Simulation summary

## amorphous TiO2 with 4.1 OH per nm², tricarbonyl(trimethylenemethane)ruthenium adsorbed on a full inhibitor layer of butylphosphonic acid (bound by BuPO3H2 + OH* → PC4H10O3* + H2O; 3.4 per nm²), 1.46 nm² cell
r2SCAN+rVV10 results
remark: not checked against measurements; one patch of a glass that a learned potential made
molecular ΔE_ads (negative for binding): -0.73 eV

## bond scission step SiH₂Cl₂* → SiHCl₂* + H* on the Co/Si-terminated (100) facet of CoSi at an initial coverage of 8.5 Cl* per nm², in-plane cell area 1.17 nm²
RPBE//rev-vdW-DF2 results
remark: the surface itself rearranges; the layer rearranges into a higher form than its reference, and a lower one may exist; the products may have a lower form, or attract; getting through the layer probably has a higher barrier; the top lies below the separated reactants or products
E_a of the reverse step, with the products adsorbed apart as the reference: -0.24 eV

## bulk In2O3 (space group Ia-3), etch reaction 1/2 In2O3(s) + 3 HCOOH(g) → In(HCOO)3(g) + 1.5 H2O(g)
r2SCAN+rVV10 results
overall reaction energy per removed atom: 0.28 eV

## rocksalt MgO, (111) epilayer with +1% biaxial strain, sp. gr. R3̄m, pseudocubic a ≤ b ≤ c
DFT (LDA) results
remark: not checked against measurements
unit cell parameter a: 4.184 Å
lattice constant b: 4.184 Å
lattice parameter c: 4.184 Å
unit-cell volume per formula unit (V/Z): 18.31 Å3
maximum deviation of the cell angles from 90°: 0.5 deg

## Ta on W's site in amorphous WN, mean over sites
PBEsol on r2SCAN geometries results
remark: not checked against measurements; a learned potential made the glass; sites were chosen for an easy hop of the host's atom
migration energy for exchange with a neighbouring W vacancy: 0.99 eV

## bare W(110), reaction Hf(NMe2)4 → Hf(NMe2)3* + NMe2* (Hf(NMe2)4 = tetrakis(dimethylamido)hafnium) at a full inhibitor layer of benzotriazole (bound by benzotriazole → C6H5N3*; 2.0 per nm²), 1.48 nm² cell, gas at 10 Pa
transition-state theory on r2SCAN+rVV10 results
remark: not checked against measurements; with estimated vibrations
log10 of the net rate per site in s⁻¹ at 150 °C, ignoring competing reactions: -15.2
log10 of the net rate per site in s⁻¹ at 250 °C, ignoring competing reactions: -13.7
log10 of the net rate per site in s⁻¹ at 350 °C, ignoring competing reactions: -12.6

## bare monoclinic HfO2(-111), one impact of a neutral 25 eV Ar atom, incident along the normal, aimed at a point 0.1 Å from the highest Hf atom, on a line that passes 1.69 Å from O at the top and 0.10 Å from Hf 0.9 Å below the top, slab at 0 K, depths below the host's highest atom, negative above it
r2SCAN molecular dynamics results
remark: one trajectory, not a mean
instantaneous penetration depth of the projectile at 39.4 fs: -0.95 Å
instantaneous penetration depth of the projectile at 48.5 fs: -1.59 Å
instantaneous penetration depth of the projectile at 57.3 fs: -2.22 Å
instantaneous penetration depth of the projectile at 66.1 fs: -2.86 Å

## Σ3 (111)[11̄0] symmetric tilt CSL boundary in CsCl-type RuAl with Ru substituted by Cl, 0.62 nm² per solute atom
RPBE results
remark: not checked against measurements
min E_seg vs. substitutional solute in bulk RuAl (E_seg < 0: segregation favored): -0.88 eV

## paired Al_Hf and V_O at the 180° DW on (010) in o-HfO₂ (Pca2_1), tetragonal mode preserved across the wall, polar layers in registry, charge state +1, defect pair at (0, 0, 0) and (0.25, -0.25, 0.25) in the nonpolar parent cell, 3-fold coordinated O site, one pair per 53 Å² of wall, wall motion with O remaining inside its cation tetrahedron
PBEsol on r2SCAN+rVV10 geometries results
remark: not checked against measurements
domain-wall motion barrier without the defect, for the same wall area: 0.234 eV

## gaseous NbCl5(PH3), name: pentachloro(phosphine)niobium
ωB97X-D3(BJ) results
Nb partial atomic charge (Hirshfeld): 0.66 e
lowest Hirshfeld partial charge on any Cl atom: -0.19 e
most positive Cl net atomic charge by Hirshfeld partitioning: -0.14 e
phosphine Hirshfeld charge: 0.23 e

## zinc oxide, Mg_Zn–V_Zn complex, charge -2, atom: Zn with 4 O at 1.88 to 2.05 Å, 3.2 Å from the defect
r2SCAN ΔSCF results
remark: such values missed their lab check, which had only other elements
Zn 2p core-level shift relative to the perfect crystal: -0.99 eV
Zn 2p BE shift due to initial-state effects, relative to the perfect lattice: -0.99 eV
core-hole screening component of the zinc 2p XPS chemical shift vs. the defect-free crystal: 0.00 eV

## reaction Ru(dmpd)2* → Ru(dmpd)* + dmpd* on Ru(0001), dmpd: 2,4-dimethylpentadienyl
RPBE//rev-vdW-DF2 results
remark: the saddle is mainly another motion than the bond's breaking; further bonds break past the saddle
saddle-point energy with respect to the gaseous reactant: 2.04 eV

## gaseous InCl(OEt), name: chloro(ethoxo)indium
B2GP-PLYP-D3(BJ)//ωB97X-D3(BJ) results
remark: not checked against measurements
ionisation energy (vertical): 8.47 eV
electron affinity (vertical): 2.32 eV
AEA: 3.00 eV
vertical photodetachment energy of the anion: 3.43 eV

## amorphous In-Ga-Zn-O (In:Ga:Zn = 3:2:1), O atom (bonded to 1 In and 2 Ga; 2.52 Å from the defect) at an O vacancy (charge +2; the missing O was bonded to 2 In and 2 Ga; nearest metals In at 2.2 Å, Ga at 2.2 Å, Ga at 2.3 Å, In at 2.4 Å and In at 3.0 Å)
DFT-r2SCAN results
remark: such values missed their lab check; a learned potential made the glass; includes a lasting rearrangement of the glass
electric quadrupole coupling constant C_Q of the O-17 nucleus: 3.52 MHz
electric field gradient asymmetry parameter: 0.32

## gas-phase dissociation AlMe2(CH2tBu)⁻ → AlMe(CH2tBu)⁻ + CH3
ωB97M-V//ωB97X-D3(BJ) results
remark: not checked against measurements; the ion is at best metastable
dissociation energy at 0 K: 2.47 eV

## InGaZnO₄ (amorphous), O atom (neighbours Ga at 1.88 Å (which has 4 O), Zn at 2.04 Å (4 O), In at 2.11 Å (5 O), Zn at 2.37 Å (4 O); 2.05 Å from the defect) at an O vacancy (charge +2; the missing O was bonded to 2 In and 2 Zn; nearest metals Zn at 2.1 Å, In at 2.3 Å, In at 2.4 Å, Zn at 2.6 Å and Ga at 3.2 Å)
HSE06 on r2SCAN geometries results
remark: such values missed their lab check; a learned potential made the glass; the sign means little, as η is near 1
electric quadrupole coupling constant C_Q of the O-17 nucleus: 3.62 MHz
electric field gradient asymmetry parameter: 0.78

## C dangling bond back-bonded to three Si atoms near the interface of SiO₂ on the polar (0001) and (000-1) faces of 4H-SiC, 0.9 Å from the SiO₂/4H-SiC(0001̄) C-face interface (interface 2), on the 4H-SiC side
DFT-HSE06 results
remark: one site in one model; this method failed its lab check
E_vert(0 → -1) − E_V in 4H-SiC: 2.48 eV
Franck-Condon relaxation energy in charge state -1 after the vertical transition from 0: 0.61 eV
E_vert(-1 → 0) − E_V in 4H-SiC: 1.25 eV
Franck-Condon relaxation energy in charge state 0 after the vertical transition from -1: 0.62 eV
mass-weighted distortion ΔQ (0/-1): 1.3 amu^½ Å

## amorphous In-Ga-Zn oxide (In:Ga:Zn = 1:3:6), O atom (bonded to 1 In, 1 Ga and 2 Zn; 3.80 Å from the defect) at an O vacancy holding one H (charge -1; as H on metal; the missing O was bonded to 1 Ga and 2 Zn; nearest metals Ga at 1.5 Å, Zn at 1.7 Å, Zn at 1.8 Å, Zn at 2.7 Å and Ga at 3.3 Å)
DFT-r2SCAN results
remark: such values missed their lab check; a learned potential made the glass; metals trap two of the electrons, and in HSE06 such forms are almost never as stable as charge +1; the sign means little, as η is near 1
electric quadrupole coupling constant C_Q of the O-17 nucleus: 2.83 MHz
electric field gradient asymmetry parameter: 0.95

## gas-phase reaction GeCl3(NHtBu) → GeCl3(NH2) + Me2C=CH2
transition-state theory on CCSD(T)//PBE0-D3(BJ) results
remark: not checked against measurements
base-10 logarithm of the high-pressure limiting rate constant (in s⁻¹) at 200 °C: -16.3
base-10 logarithm of the high-pressure limiting rate constant (in s⁻¹) at 300 °C: -11.0
base-10 logarithm of the high-pressure limiting rate constant (in s⁻¹) at 400 °C: -7.3

## the aqueous reaction H3PO4 + H6O9Si3 (SMILES O[Si]1(O)O[Si](O)(O)O[Si](O)(O)O1) → Si(OH)2(OP(O)(OH)2)(OSi(OH)2(OSi(OH)3)), undissociated molecules at 1 mol/L in pure water, no explicit solvent
DLPNO-CCSD(T)/CBS//B3LYP-D4 plus ωB97M-V/SMD solvation results
remark: checked against only a few measurements
ΔG_rxn at 25 °C: 8.6 kJ/mol

## Ti₂AlC (space group #194), V_Al⁰, referenced to elemental Al
PBEsol on rescaled r2SCAN geometries results
remark: not checked against measurements
formation energy E_f: 3.02 eV

## t-phase Hf₀.₅Zr₀.₅O₂ (space group P42/nmc) with 6.25 cation% Gd and 6.25 cation% Ta, stress-free, Hf₁₄Zr₁₄Gd₂Ta₂O₆₄ SQS supercell, one configuration
DFT-HSE06 results
remark: not checked against measurements; the tetragonal cell is distorted, and is tetragonal only on average
mean high-frequency relative permittivity: 4.55

## HF_ads → F_ads + H_ads on the (111) surface of molybdenum
RPBE//rev-vdW-DF2 results
remark: not checked against measurements
Δ_rE for separately adsorbed species: -1.55 eV

## amorphous Al₂O₃ with 7.2 OH/nm², MoOCl4 adsorbed on a full inhibitor layer of acetylacetone (enol) (bound by Hacac + OH* → C5H7O2* + H2O; 3.6 per nm²), A = 1.11 nm², P = 10 Pa
transition-state theory on r2SCAN+rVV10 results
remark: not checked against measurements; one patch of a glass that a learned potential made; the adsorbed precursor is ionized, so this holds only at about one per cell; the slab has a lower form; with estimated vibrations
common logarithm of the fraction of sites occupied by the intact molecule at equilibrium at 400 °C, disregarding reactions: -6.6

## atomic H adsorbed on Al-terminated θ-CuAl2(001) precovered with 15.7 Al per nm², in-plane cell area 1.46 nm²
RPBE//rev-vdW-DF2 results
remark: the same calculation in rev-vdW-DF2 missed its lab check on clean surfaces
E_form (ref. H₂(g)): -0.06 eV
change in E_ads with respect to the pristine surface (positive = less strongly bound): -0.03 eV

## a-Si₃N₄ with an areal density of 4.3 per nm² for NH₂ and 4.3 per nm² for NH, reaction N-H* + Hf(NO3)4 → N-Hf(NO3)3* + HNO3, A = 1.16 nm² per cell
r2SCAN+rVV10 results
remark: its edge-sharing tetrahedra may be unusually reactive; one patch of a glass that a learned potential made; the slab has a lower form
bond distance of the new Hf-N bond in the final state: 2.04 Å

## gaseous GeH2(OMe)⁺, singlet, cation of: dihydrido(methoxo)germanium
ωB97X-D3(BJ) results
Ge partial atomic charge (Hirshfeld): 0.84 e
Hirshfeld atomic charge of each terminal H bound to the Ge centre: 0.04 e
Hirshfeld charge of the OMe group: 0.06 e

## GeSi₃ (space group #115), I_Ge, chemically ordered alloy
r2SCAN with HSE06 band edges results
remark: a charge may not be stable; this method missed its lab check on levels
zero-phonon transition energy for electron capture by the q = +2 defect: 0.66 eV
E_rel (e⁻ capture at q = +2): 0.05 eV
emission bandwidth at room temperature for electron capture by a center of charge +2: 0.12 eV

## α-quartz SiO2 (space group P3221), Cu on Si's site, charge +1, spin 2, about C2 symmetry, nucleus: O with 1 Si at 1.69 Å and 1 Cu at 1.98 Å, 1.98 Å from the atom with the most spin, mean of 2 alike
DD-PBE0 on HSE06 geometries results
remark: a lower, rearranged state exists
¹⁷O A_iso: -20.7 MHz
¹⁷O axial hyperfine parameter b with A∥ = a + 2b: -33.4 MHz
quadrupolar coupling constant χ of oxygen-17: -15.0 MHz
spin density integrated over the atom's Voronoi cell: 0.951 electrons

## gaseous SnClBr, name: bromochlorotin
binary-encounter-Bethe (BEB) theory on Hartree-Fock orbitals with an ωB97M-V threshold results
remark: not checked against measurements
electron-impact ionisation rate coefficient for Maxwellian electrons at kT = 2 eV: 3.7e-16 m³/s
electron-impact ionisation rate coefficient for Maxwellian electrons at kT = 3 eV: 3.1e-15 m³/s
electron-impact ionisation rate coefficient for Maxwellian electrons at kT = 5 eV: 1.9e-14 m³/s
electron-impact ionisation rate coefficient for Maxwellian electrons at kT = 10 eV: 9.2e-14 m³/s

## gas-phase dissociative electron attachment e⁻ + SiF(OEt) → SiF + OEt⁻
ωB97M-V//ωB97X-D3(BJ) results
remark: not checked against measurements
thermochemical onset at 0 K: 3.43 eV

## the gas-phase dissociation Me2CO → CH3C(O)CH2 + H, parent molecule: acetone
ωB97M-V//ωB97X-D3(BJ) results
remark: not checked against measurements
BDE(0 K): 4.08 eV